HSE06 + transition-state theory with r²SCAN prefactors run on H_i defect in amorphous In-Si oxide, cation ratio In:Si = 14:1, 152-atom supercell, sample 6 (remark: a learned potential made the glass; the activation energy is too high, to judge by measurements on In-Ga-Zn oxides) finished: log10 of the defect diffusion coefficient in cm²/s for charge state +1 at 100 °C = -18.8, log10 of the defect diffusion coefficient in cm²/s for charge state +1 at 200 °C = -15.0, log10 of the defect diffusion coefficient in cm²/s for charge state +1 at 300 °C = -12.7, log10 of the defect diffusion coefficient in cm²/s for charge state +1 at 400 °C = -11.0
TASK on r²SCAN+rVV10 geometries run on short-circuited Ru(0001)/wurtzite AlN(0001)/Ru(0001) capacitor, 8 cation planes thick, hcp Ru strained to fit the film, abrupt single-domain model, with 1/3 H added for each outermost cation at its top interface, polarized away from the top interface (remark: the same calculation in HSE06 missed its lab check; sensitive to the k-mesh) finished: EC − EF at the interface that the polarisation points away from = 3.97 eV, Schottky barrier for electrons ΦBn (P toward the contact) = 4.03 eV, hole SBH at the interface on the tail side of the polarization vector = 2.04 eV, EF − EV at the interface that the polarisation points towards = 1.98 eV
PBEsol on HSE06 geometries run on monoclinic HfO₂, Nb replacing Hf paired with Ba replacing Hf, charge -2, spin 1/2, about C1 symmetry, nucleus: Ba with 7 O at 2.37 to 2.59 Å, part of the defect, 3.34 Å from the atom with the most spin (remark: the isotropic part lacks core polarization) finished: isotropic ¹³⁷Ba hyperfine coupling a = -2.61 MHz, anisotropic ¹³⁷Ba hyperfine parameter b (A∥ = a + 2b) = 0.57 MHz
rev-vdW-DF2 run on HCOOH adsorbed on the (111) surface of rhodium precovered with 1.3 hfac per nm², 1.57 nm² cell, hfac: hexafluoroacetylacetonate (remark: this method missed its lab check on clean surfaces) finished: binding energy to the surface (negative if bound) = -0.88 eV
DD-PBE0 on HSE06 geometries run on cubic Y2O3 [Ia-3], Hf on Y's site, charge 0, spin 1/2, on the Y site with 6 O at a mean 2.28 Å, about C1 symmetry, nucleus: Y with 6 O at 2.24 to 2.38 Å, 3.82 Å from the atom with the most spin (remark: hardly checked against measurements for such a metal; the orbital term is left out, and may be large; the isotropic part lacks core polarization) finished: isotropic part of the ⁸⁹Y hyperfine tensor = -31.3 MHz, Y-89 axial HFCC b (A∥ = a_iso + 2b) = -3.36 MHz
optB88-vdW//rev-vdW-DF2 run on the reaction CH3C(CH2)N* → CH2C(CH2)N* + H* on Ni/Si-terminated NiSi(010) (axes b < a < c) (remark: not checked against measurements) finished: reaction energy relative to isolated adsorbed species, without coadsorbate interactions = -0.09 eV
PBE0-D3(BJ)//ωB97X-D3(BJ) run on reaction of GaHF₂ with H₂ to form GaH₂F and HF in the gas phase (remark: the same calculation in ωB97M-V missed its lab check on activation energies) finished: H(TS) − H(separated reactants) at 298 K on the singlet (S = 0) surface = 91.1 kJ mol⁻¹
ωB97M-V/SMD//B3LYP-D4 with 12 explicit outer waters run on formation of [Ti(C₆H₅O)(OH)(H₂O)₄]²⁺ from [TiO(H₂O)₅]²⁺ and C₆H₆O in aqueous solution with release of H₂O, ligand, in any protonation state: phenolate (remark: not checked against measurements, and ωB97M-V/SMD's mean absolute error on binding constants is 2.5 log units) finished: log10(Keq) at T = 25 °C = 3.4, standard reaction Gibbs energy at 25 °C = -19.2 kJ mol⁻¹
PBEsol ΔSCF on r²SCAN+rVV10 geometries run on Ge(100)-(2×1), with one H on each dimer atom, N atom (in C9H17N2Zr; bonded to 2 C and Zr; one of 2 alike) of the adsorbed product of the step Ge-H* + ZrCp(NMe2)3 → Ge-Zr(C5H5)(NMe2)2* + HNMe2, coverage 0.78 per nm² (remark: its lab check passed, but had no case like this; the product may have lower forms) finished: N 1s BE (vs. E_vac of the adsorbate-free surface, one-point calibration to experiment) = 402.86 eV
r²SCAN+rVV10 run on T-phase (P42/nmc) ZrO₂ (001) film with 6 layers of metal ions and vacuum on both sides, indices based on a 3.6 × 3.6 × 5.2 Å unit cell, F substituted for 1 O per 26 Å² on each face, 2 F per O removed (remark: not checked against measurements; the film left that phase as it relaxed, and what it became depends on the search; the bare film is only metastable) finished: ΔE_rxn per O exchanged for 2 F (clean-slab reference, HF consumed, H₂O formed, negative if favored) = -2.764 eV
PW6B95-D3(BJ)//ωB97X-D3(BJ) run on Zn(CH₂)(CH₃)···OH product complex formed by gas-phase abstraction from Zn(CH₃)₂ by atomic oxygen, spin triplet (remark: not checked against measurements; a structure keeps a stray imaginary mode) finished: H − H(separated reactants) at 298 K = -133.7 kJ mol⁻¹
PBEsol ΔSCF on r²SCAN+rVV10 geometries run on α-Al₂O₃ (0001) (hydroxylated, bridging OH: 15.3 nm⁻²), O atom (bonded to C and Al; accepting an H bond from O; one of 3 alike) of intact adsorbed Al(OiPr)3, coverage = 0.73/nm2 (remark: its lab check passed, but had no case like this) finished: O 1s BE (vs. E_vac of the adsorbate-free surface, one-point calibration to experiment) = 535.70 eV, O 1s binding energy shift relative to the substrate peak = 1.36 eV
r²SCAN on r²SCAN+rVV10 geometries run on anatase TiO₂(001) hydroxylated to 4.7 terminal OH groups/nm², adsorbed product of the step O-H* + GaMe3 → O-GaMe2* + CH4, coverage = 0.78/nm2 (remark: the real surface's full reconstruction is left out; the product may have lower forms) finished: vacuum-level shift upon adsorption (vs. the adsorbate-free surface) = -0.06 eV
LAK ΔSCF on r²SCAN geometries run on a-In-Ga-O (cation ratio In:Ga = 2:1), O atom (neighbours Ga at 1.97 Å (which has 4 O), Ga at 2.10 Å (5 O), In at 2.12 Å (6 O), In at 2.23 Å (7 O); 1.89 Å from the defect) at an O vacancy (charge +2; the missing O was bonded to 2 In and 1 Ga; nearest metals Ga at 2.0 Å, In at 2.3 Å, In at 2.5 Å, Ga at 2.7 Å and In at 3.0 Å) (remark: not checked against measurements; a learned potential made the glass; without the cell's charged background, about 0.2 eV higher per unit of positive charge) finished: O 1s core-level binding energy shift relative to the O average in the defect-free film = 0.77 eV
r2SCAN run on MgF₂ [P4₂/mnm], rutile-type structure, uniaxial tension along [100], other stresses relaxed (remark: on a k-mesh that may miss the band edges) finished: calculated band gap at 12.5% tensile strain = 7.76 eV, calculated band gap at 15% tensile strain = 7.60 eV, calculated band gap at 17.5% tensile strain = 7.45 eV, calculated band gap at 20% tensile strain = 7.31 eV, calculated band gap at 22.5% tensile strain = 7.18 eV, calculated band gap at 25% tensile strain = 7.08 eV
r2SCAN run on Co [Fm3̄m], substitutional-interstitial Cu-C pair (Cu on the Co site), 108-site cell, d_pair = 3.95 Å, 1 host neighbor in common, CN(C–Co) = 6 (remark: not checked against measurements; r2SCAN overstates cobalt's moment) finished: pair binding energy (positive when binding is favorable) = 0.036 eV
optB88-vdW on rev-vdW-DF2 geometries run on pristine Ni(111), ordered monolayer of the alcohol C4H10O (R-OH → RO* + ½ H2, R = butyl), surface density 5.5 molecules per nm², 2 in each cell (remark: not checked against measurements; noisy by about 0.05 eV) finished: bare-substrate work function = 5.38 eV
LAK on r²SCAN geometries run on GaAs (F-43m) at 6.25% Sn occupancy of the As site (1.4×10²¹ Sn atoms per cm³), periodic neutral impurities, r2SCAN lattice of the undoped host, spin-orbit coupling neglected (remark: the same calculation in HSE06 missed its lab check) finished: Burstein–Moss shift of the undoped host at the same hole concentration in the rigid-band approximation = 0.627 eV, rigid-band m*_opt of the dopant-free host at matched hole concentration = 0.453 m_e, rigid-band unscreened plasma energy of the pristine host at equal hole density = 2.05 eV
PBE0-D3(BJ) on r²SCAN+rVV10 geometries run on OSG (SiCOH) with one methyl group per three Si atoms (modeled as Si₃₀C₁₀O₅₅H₃₀), reaction Si-CH3 + H2S → Si-SH + CH4 of one molecule with one Si-CH3 bond, representative scissile bond of 1.83 Å, attacked Si center bearing 3 O and 1 C, departing C bearing 3 H and 1 Si, angled 110°, 111° and 112° from that bond (remark: barely checked against measurements; the glass is a bond-switching model; probably about 0.2 eV too low, to judge by coupled cluster on molecules) finished: energy of the activated complex relative to the free gas and the bare glass = 2.37 eV, reaction barrier measured from the molecule's most stable state beside the bond = 2.83 eV
DD-PBE0 on HSE06 geometries run on wurtzite AlN [P63mc], Ni on Al's site, charge +1, spin 1, about C3v symmetry, nucleus: Ni with 4 N at 1.89 to 1.93 Å, part of the defect and with the most spin (remark: not checked against measurements; may be spin-contaminated) finished: eQV_zz/h for ⁶¹Ni = 30.5 MHz
PBE0-D3(BJ) on r²SCAN+rVV10 geometries run on vitreous LaAlO₃, one H2 molecule, at one cell's bottleneck, in a ring of 1 Al, 3 La and 4 O atoms, centred 1.83 Å from the nearest atom of the undisturbed glass, closest contact H to O 1.89 Å (remark: not checked against measurements; a learned potential made the glass; for the intact gas, which may also react with the glass; a lower path may be missing; a structure isn't fully relaxed) finished: activation energy for diffusion, from the most stable site to the top of the easiest path through the glass = 1.30 eV
PBEsol run on Ru at the coherent interface of Rh(111) with Ru(0001), 1 solute per 0.75 nm², 1:1 surface unit cell match, twist angle 0°, Ru strain -0.6% and -0.6% (remark: not checked against measurements; an idealized interface, with no sites tried inside the Ru) finished: segregation energy at the most stable site, relative to a substitutional site in bulk Rh (negative = favorable segregation) = 0.02 eV
r2SCAN run on amorphous indium gallium zinc oxide with an atomic ratio of In:Ga:Zn = 5:1:3, In atom (bonded to 5 O; 3.33 Å from the defect) at an O vacancy holding one H (charge +1; as H on metal; the missing O was bonded to 2 In and 2 Zn; nearest metals In at 1.9 Å, Zn at 2.0 Å, Zn at 2.4 Å, In at 2.6 Å and Ga at 3.5 Å) (remark: such values missed their lab check, which had only other elements; a learned potential made the glass) finished: QCC C_Q for In-115 = -166 MHz, quadrupolar asymmetry parameter ηQ = 0.76
r²SCAN with half a core hole run on amorphous indium gallium zinc oxide with an atomic ratio of In:Ga:Zn = 1:3:2, O atom (neighbours Ga at 1.93 Å (which has 5 O), Ga at 1.99 Å (5 O), Ga at 2.03 Å (4 O), In at 2.28 Å (5 O); 2.35 Å from the defect) at an O vacancy (charge 0; the missing O was bonded to 1 In and 2 Ga; nearest metals Ga at 1.6 Å, Ga at 1.8 Å, In at 2.5 Å, Ga at 3.0 Å and Zn at 3.2 Å) (remark: such values missed their lab check; a learned potential made the glass) finished: shift in the O K-edge absorption threshold with respect to the same atom without the defect = -0.80 eV, O K-edge XANES centroid shift (same atom, with defect minus without) = -0.63 eV
r²SCAN+rVV10 run on rhombohedral Bi₂Se₃ [R3̄m], Cu replacing Bi finished: d_min(Cu–Se), q = -1 = 2.35 Å, distance of the Cu atom from the lattice site, charge -1 = 1.09 Å
r²SCAN-D4//ωB97X-D3(BJ) run on reaction of Sc(CH₃O)₂Cl with CH₃OH to form Sc(CH₃O)₃ and HCl in the gas phase (remark: the same calculation in ωB97M-V missed its lab check on transition metals' reaction enthalpies) finished: heat of reaction ΔH at 298 K = 45.2 kJ mol⁻¹
HSE06 ΔSCF on r²SCAN+rVV10 geometries run on hydroxylated wurtzite ZnO(0001) (5.6 bridging OH/nm²), surface Zn atom (bonded to 4 O; 1.3 Å below the adsorbate-free surface's top heavy atom) beside the adsorbed product of the step O-H* + GaCl3 → O-GaCl2* + HCl, coverage = 0.92/nm2 (remark: its lab check passed, but had no case like this; the slab has an unscreened polarization field; the slab's own field lowers the top's lines by roughly 0.2 eV against the substrate's; its calibration, in a metal, may not carry over; the product may have lower forms) finished: Zn 2p3/2 BE (vs. E_vac of the adsorbate-free surface, one-point calibration to experiment) = 1024.84 eV
r²SCAN+rVV10//rev-vdW-DF2 run on RuO₄ adsorbed on the Ru/Si-terminated (110) facet of RuSi with CsCl-type structure at an Cl precoverage of 6.2 per nm², lateral cell area: 0.97 nm² (remark: the same calculation in rev-vdW-DF2 missed its lab check on clean surfaces; the surface itself rearranges; the layer rearranges into a higher form than its reference, and a lower one may exist; the search may have missed a lower arrangement of the layer) finished: binding energy to the surface (negative if bound) = -4.75 eV, E_ads − E_ads(clean surface), positive if weaker = 0.69 eV
DD-r²SCAN run on Si, vanadium interstitial paired with Au at a substitutional site, M_tot = 2 μ_B at q = 0, M_tot = 3 μ_B at q = -1 (remark: other motions may carry the capture; such barriers missed their lab check, and real ones can be far lower) finished: Marcus-theory energy barrier to hole capture, initial charge -1 = 1.26 eV
ωB97M-V/C-PCM//B3LYP-D4 run on the aqueous cleavage of the Si-O bond of Si(OSiH3)(OH)2-OSiH3 (a cluster model of SiO2) by HF2⁻, 1 further explicit water, etchant at 1 mol/L, associative path (remark: this method missed its lab check; with so few waters the separated reactants lie too high, so the etchant seems too reactive) finished: reactant-complex free energy at 25 °C, referenced to the free reactants = 7.6 kJ mol⁻¹, ΔG‡(TS1) vs. separated reactants (Si–F formation, 25 °C) = 40.0 kJ mol⁻¹, ΔG(separated reactants → intermediate adduct) at 25 °C = 27.7 kJ mol⁻¹, ΔG‡ of the second TS (Si–O scission with H transfer, 25 °C) measured from the separated reactants = 40.5 kJ mol⁻¹, Gibbs free energy of the product complex relative to the separated reactants at 25 °C = 13.6 kJ mol⁻¹
PBEsol on r²SCAN geometries run on additional cobalt atom in the amorphous TeO₂ matrix, q = +1, EF = Eg/2 above the VBM, average of the lowest-energy sites of all cells (remark: not checked against measurements; a learned potential made the glass; charge or spin leaves the guest in some cells; this method may prefer other sites) finished: E_sol vs. bulk Co = 0.56 eV, solution energy referenced to the isolated Co atom = -5.26 eV
rev-vdW-DF2 run on S_ad on the (100) face of Pd, S areal density 1.6 nm⁻², minimum-energy site finished: maximum host-atom displacement = 0.08 Å, host-lattice strain energy = 0.08 eV